First-principles data

When the intrinsic stacking fault on (111) in a random fcc Al0.833Ag0.167 alloy (without segregation) is calculated with PBEsol on r2SCAN geometries (remark: the same calculation in r2SCAN missed its lab check), the stacking fault energy is 173 mJ/m².

When W in place of one Mo atom 2.4 Å below the Si-terminated Mo3Si(110) surface is calculated with rev-vdW-DF2 (remark: this method missed its lab check on pure metals), the E_f(W_Mo) with respect to solid W and Mo is 0.30 eV and the segregation energy E_seg with respect to the same type of site at a depth of 4.1 Å (negative if this site is favoured) is -0.05 eV.

We ran r2SCAN-D4/SMD//B3LYP-D4 with no outer waters on the aqueous conversion of [Ni(NH2OH)(H2O)5]²⁺ (octahedral, triplet, ligand bound by 1 amine N, protonated at O on N) to [Ni(NH2OH)(H2O)5]²⁺ (octahedral, triplet, ligand bound by 1 O on N, protonated at amine N) (ligand, in any protonation state: hydroxylamine) (remark: not checked against measurements) and found that its standard free energy change ΔG° at 25 °C is 4.5 kJ mol⁻¹.

When an O atom (bonded to 1 In, 1 Ga and 1 Zn; 2.84 Å from the defect) at interstitial H (charge -1; as H on metal; nearest metals Ga at 1.6 Å, Zn at 2.0 Å, In at 2.7 Å, Zn at 3.0 Å and Zn at 3.3 Å) in amorphous In-Ga-Zn-O (In:Ga:Zn = 4:2:3) is calculated with LAK on r2SCAN geometries (remark: such values missed their lab check; a learned potential made the glass; usually not the lowest form at this charge), the oxygen-17 quadrupolar coupling C_Q is 6.10 MHz.

We ran PBEsol (partly with r2SCAN force constants) + T-matrix and Boltzmann transport on a Sn substitutional on As (Sn_As) in zinc blende indium monoarsenide (F-43m) (-1 charge state, excluding phonon scattering by free carriers) (remark: the same calculation in r2SCAN missed its lab check on dopants that give free carriers; the defect's scattering is probably a little low; the host's gap nearly or wholly closes in this functional) and found that its lattice contribution to the thermal conductivity at 300 K with 1 × 10¹⁷ defects per cm³ is 20.8 W/mK, its phononic thermal conductivity at 300 K with 1 × 10¹⁸ defects per cubic centimeter is 20.6 W/mK, its lattice thermal conductivity at 300 K for a defect concentration of 1 × 10¹⁹ cm⁻³ is 19.3 W/mK, its lattice thermal conductivity κL (300 K, 1e20 defects/cm³) is 14.5 W/mK and its lattice part of the thermal conductivity at 300 K with 1 × 10²¹ defects per cm³ is 8.06 W/mK.

We ran DD-r2SCAN on Si on In's site next to a vacancy of In in bixbyite In2O3 (Ia-3) (in its lowest form at each charge) (remark: not checked against measurements) and found that its algebraically smallest eigenvalue of Pij, the elastic dipole tensor, in the -2 charge state with EF at the valence-band edge (positive if the crystal expands) is -9.9 eV, its P2 (principal elastic dipole components ordered P1 ≤ P2 ≤ P3, positive = expansive), q = -2, EF = E_VBM is 1.3 eV and its maximum eigenvalue of the elastic dipole tensor Pij for q = -2 and EF = E_VBM (positive = expansive) is 12.7 eV.

When the reaction Zn-O-H* + HfCl4 → Zn-O-HfCl3* + HCl (next cycle's ligand exchange; following O-H* + ZnMe2 → O-ZnMe* + CH4 and then O-ZnMe* + H2O → O-Zn(OH)* + CH4; the grafted Zn is bonded to one O and one OH of the surface) on hydroxylated (101) surface of α-cristobalite SiO2, 4.9 OH nm⁻², all single silanols (in-plane supercell area 1.63 nm²) is calculated with transition-state theory on ωB97M-V//r2SCAN+rVV10 (remark: r2SCAN+rVV10 missed its lab check on barriers; the products lie above the transition state), the log10 of the rate constant in s⁻¹ from the adsorbed state at 100 °C is -5.5, the log10 of the rate constant in s⁻¹ from the adsorbed state at 200 °C is -1.5, the log10 of the rate constant in s⁻¹ from the adsorbed state at 300 °C is 1.1 and the log10 of the rate constant in s⁻¹ from the adsorbed state at 400 °C is 2.9.

When the RuO2(110)-supported Rh_6 cluster (bare support) (no chemical reaction with the support) is calculated with RPBE (remark: the same calculation in r2SCAN+rVV10 missed its lab check; the slab's magnetism may be an artefact), the energy of the heaped or upright form less the flat-lying form is -0.41 eV.

When gaseous c-C5F10 (name: decafluorocyclopentane) is calculated with ωB97M-V//ωB97X-D3(BJ) (remark: not checked against measurements), the vertical detachment energy of the anion is 1.72 eV.

We ran RPBE on an O vacancy near the HfO2/SiO2/Si0.75Ge0.25(001) interface (Si0.75Ge0.25 strained to Si) (1.2 Å into the amorphous SiO2 from interface 1, the upper (001) face of Si0.75Ge0.25 against SiO2, total charge 0, reaction: Si-Si + H2 → Si-H + H-Si) (remark: one path at one site in one model; not checked against measurements) and found that its energy change from the isolated neutral site and gaseous H2 to the initial state is 0.00 eV, its transition-state energy, ETS, with the bare neutral site and H2 in the gas phase as the energy zero is 2.20 eV and its EFS relative to neutral site + H2(g) is -0.32 eV.

We ran r2SCAN on GaPdY (Pnma) (crystal structure from r2SCAN, cell edges b, a, c in order of increasing length) and found that its vF (Fermi-surface average) is 4.66 ×10⁵ m/s.

We ran RPBE//rev-vdW-DF2 on the CH2CHI/Cu(111) adsorption system (remark: the same calculation in rev-vdW-DF2 missed its lab check) and found that its energy of adsorption (negative = exothermic) is 0.26 eV and its formation energy referenced to gas-phase CH4, HI and H2 is 3.30 eV.

When the reaction Al(CH3)Cl2* → Al(CH3)Cl* + Cl* on Al/Ni-terminated NiAl(110) is calculated with harmonic transition-state theory on RPBE//rev-vdW-DF2, the log10 of the rate constant of the forward reaction in s⁻¹ at 200 °C is 7.4, the log10 of the rate constant of the forward reaction in s⁻¹ at 300 °C is 8.4, the log10 of the rate constant of the forward reaction in s⁻¹ at 400 °C is 9.1, the common logarithm of the rate constant of the back reaction in s⁻¹ per site, at 300 °C and unit coverages is 11.0 and the log10 of the reaction probability per gas-surface collision at 300 °C is -3.7.

When the gas-phase dissociative electron attachment e⁻ + BMe3 → BMe2 + CH3⁻ is calculated with PBE0-D3(BJ)//ωB97X-D3(BJ) (remark: not checked against measurements), the 0 K thermochemical threshold energy is 4.37 eV.

We ran r2SCAN on PBEsol geometries on a random distribution of Cl on the N sublattice of hafnium(III) nitride (HfN) (Fm-3m) (N-site fraction 6%, overall site fraction 2.9/100) and found that its approximate Hf share of the projected DOS at the Fermi level is 83 %, its approximate N share of the projected DOS at the Fermi level is 16 % and its approximate Cl share of the projected DOS at the Fermi level is 1 %.

We ran r2SCAN+rVV10 on Rh_3 on TiN(111) whose next N layer is fully replaced by NH (remark: an idealized termination; this method missed its lab check; reactions weren't searched for, so a lower one may exist) and found that its energy of the configuration with broken surface bonds relative to the lowest-energy intact one is -1.13 eV.

We ran r2SCAN ΔSCF on r2SCAN+rVV10 geometries on a surface O atom (bonded to 3 Ir; 1.1 Å below the surface's top heavy atom; one of 12 alike) of bare IrO2(110) (remark: its lab check passed, but had no case like this; the thin slab distorts) and found that its O 1s XPS peak position on a Fermi-referenced binding-energy scale calibrated with one measured line is 530.04 eV, its binding energy offset of the oxygen 1s photoemission peak from the substrate's own peak is -0.04 eV, its O 1s BE shift from the substrate line (initial-state part only) is 0.04 eV and its final-state (screening) contribution to the O 1s binding energy shift from the substrate line is -0.08 eV.

When the gas-phase oxidative addition Pt(CH3)2(cod) + SiH2Cl2 → PtH(SiHCl2)(CH3)2(cod) (cod: 1,5-cyclooctadiene) is calculated with ωB97X-D3(BJ), the Hirshfeld stockholder charge of the first reactant's platinum atom is 0.36 e, the r(Si-H) for the reacting bond of reactant 2 is 1.47 Å, the second-reactant Mayer bond order for the Si–H bond that undergoes reaction is 0.94 and the Hirshfeld charge on Si in the second reactant is 0.35 e.

We ran HSE06 on Si on Mo's site in 2H-MoTe2 (P63/mmc) and found that its ZPL (h⁺ capture at q = -1) is 0.62 eV, its Franck–Condon shift for hole capture at charge -1 is 0.11 eV, its mean phonon energy ħω for hole capture at q = -1 is 14 meV, its Huang–Rhys factor S (lower bound, hole capture, q = -1) is 7.5, its classical barrier ΔEb for non-radiative hole capture in the -1 charge state is 0.62 eV and its PL peak position for radiative hole capture by the -1 charge state is 0.51 eV.

We ran PBEsol + Boltzmann transport with electron-phonon scattering on AuCu3-type ScIn3 (Pm-3m) (remark: the same calculation in r2SCAN missed its lab check on Hall coefficients for a constant mean free path) and found that its low-field Hall coefficient R0 at T = 295 K is -3.53 ×10⁻¹⁰ m³/C and its lattice-scattering-limited Hall mobility at 295 K is 25 cm² V⁻¹ s⁻¹.

We ran ωB97M-V//ωB97X-D3(BJ) on the gas-phase dissociative ionization e⁻ + Ag(dmae) → Ag⁺ + dmae + 2 e⁻ (dmae: 2-dimethylaminoethoxo) (remark: not checked against measurements) and found that its 0 K thermochemical threshold energy is 9.54 eV.

We ran rev-vdW-DF2 on the ring-to-chain isomerization of adsorbed C6 on Ru(10-15) (chain-C6: a chain of bare carbon atoms, ring-C6: a ring of bare carbon atoms) (remark: not checked against measurements) and found that its ΔEr (each adsorbed species calculated separately) is -1.55 eV.

We ran optB88-vdW//rev-vdW-DF2 on adsorbed SiF3N(CH3)2 on Si-terminated NbSi2(10-12) (remark: the same calculation in rev-vdW-DF2 missed its lab check) and found that its energy of adsorption (negative = exothermic) is -0.66 eV and its ΔEf (references: CH4(g), NH3(g), SiH4(g), HF(g), H2(g)) is -3.44 eV.

When La,Sc-codoped polar orthorhombic (Pca2_1) HfO2 with La on 6.25% and Sc on 6.25% of the cation sites and compensating vacancies on 3.12% of the O sites (unstressed, disorder represented by a single Hf28La2Sc2O62 quasirandom cell) is calculated with r2SCAN (remark: not checked against measurements), the a lattice parameter is 5.266 Å, the b-axis lattice parameter is 5.048 Å and the c-axis lattice constant is 5.111 Å.

When the Al/o-ZrO2/Al stack in short circuit ((001)-oriented Pca2_1 film, (111)-oriented metal) (8-cation-layer monodomain film, abrupt interfaces, face-centered cubic aluminum strained to match, cubic fluorite as the polarization reference) is calculated with PBEsol in Quantum ESPRESSO on r2SCAN+rVV10 geometries (remark: not checked against measurements; the electrode is strained by up to 6.5%), the out-of-plane internal field E_int in the film (positive if parallel to the polarization) is 0.4 MV/cm.

We ran ωB97X-D3(BJ) on the transition state of the gas-phase reaction Hf(CH3O)(MeCp)2(CH3) + SiH3OH → Hf(OSiH3)(CH3O)(MeCp)2 + CH4 (singlet path; second reactant: a molecular model of a lone silanol, in its smallest model; surface modeled: silica) and found that its length of the forming H–C bond is 1.50 Å and its Mayer bond order of the developing hydrogen–carbon bond is 0.32.

When the aqueous reaction Si(CH3)2(OCH3)(CH2OC(O)(C(CH3)(=CH2))) + H2O → Si(OH)(CH3)2(CH2OC(O)(C(CH3)(=CH2))) + CH3OH (undissociated solutes at 1 mol L⁻¹ in pure water, no explicit solvent molecules) is calculated with PBE0-D3(BJ)/SMD//B3LYP-D4 (remark: checked against only a few measurements), the G(products) − G(reactants) at 25 °C is -10.8 kJ mol⁻¹.

When the reaction Ir(cyclo[C(CHCH3)CHCHCHCH])(cod)* → Ir(cod)* + cyclo[C(CHCH3)CHCHCHCH]* on Al/Ir-terminated IrAl(110) (cod: 1,5-cyclooctadiene) is calculated with optB88-vdW//rev-vdW-DF2 (remark: this method puts whole depositions too far uphill), the ΔEr (each adsorbed species calculated separately) is -1.02 eV.

We ran r2SCAN + transition-state theory with r2SCAN vibrations on nickel disilicide (NiSi2) (Fm-3m) (Ni-rich by 0.2 at.%) (remark: this method missed its lab check on diffusion in compounds; which defect holds an off-stoichiometry is unsure; leaves out a mechanism that could be faster) and found that its Arrhenius activation energy of the Ni net-transport diffusion coefficient (not the tracer one) at 300 °C is 1.88 eV, its base-10 logarithm of the net-transport diffusion coefficient of nickel, as distinct from its tracer value, in cm²/s at 100 °C is -31.2, its base-10 logarithm of the net-transport diffusion coefficient of nickel, as distinct from its tracer value, in cm²/s at 300 °C is -22.3, its base-10 logarithm of the net-transport diffusion coefficient of nickel, as distinct from its tracer value, in cm²/s at 400 °C is -19.9, its diffusion prefactor D0 for net transport of nickel, not tracer is 1e-06 cm²/s and its activation volume ΔV* of the net-transport diffusion coefficient of Ni (not the tracer coefficient) is 0.94 atomic volumes.

When the etch step *Ga + *AsH2 + HF(g) → *Ga-F + AsH3(g) (HF turning AsH2 into AsH3; once the site has reacted with 1 HF) on GaAs(110), with one OH on each top Ga and one H on each top As (1.35 nm² cell) is calculated with HSE06-D3(BJ)//r2SCAN+rVV10 (remark: not checked against measurements; a surface atom is also pulled from its site; the surface is metastable, as it has a lower form), the reaction energy at infinite separation of both reactants and products is 0.09 eV and the reaction energy with products still adsorbed, relative to the separated reactants is 0.34 eV.

When the reaction Si-O + NH3 → Si-NH2 + H-O of one molecule with one Si-O bond in hydrogen-free silicon oxycarbide glass with 9 atomic percent carbon (simulated as Si42C10O64) (before reaction, with the molecule sitting by one 1.66 Å bond taken as typical, where the attacked silicon bonds to 3 O and 1 C and the departing oxygen bridges 2 Si at 129°) is calculated with r2SCAN+rVV10 (remark: the glass is a bond-switching model; other bonds change too), the Si···O separation of the attacked centre and the leaving atom is 1.63 Å, the distance between the attacked Si and the N of the molecule is 4.03 Å, the N(molecule)–H(transferred) distance is 1.02 Å and the distance of the transferred hydrogen atom from the leaving oxygen atom is 3.40 Å.

When AlEt3 adsorbed on hydroxylated monoclinic HfO2(-111), with 2.3 terminal OH, 2.3 bridging OH and 2.3 H2O per nm² (molecular adsorption, coverage 0.76 nm⁻²) is calculated with r2SCAN+rVV10 (remark: a bond of the surface opens), the min. d(H–Hf), adsorbate H to surface Hf is 2.35 Å, the min. d(Al–O), adsorbate Al to surface O is 1.89 Å and the largest change in Al–C bond distance upon adsorption is 0.058 Å.